DFT results

In₁₀Sb₃PAs₆ in P1 by RPBE (remark: doubtful: it includes the strain energy of another functional's geometry) => energy of mixing from In5P2As3 and In5Sb2As3 in the C2 structure 6.479 meV/atom
In₅SbPAs₃ in P1 by PET-MAD-S 1.6 (machine-learned potential) => energy of mixing from In5P2As3 and In5Sb2As3 in the C2 structure 5.788 meV/atom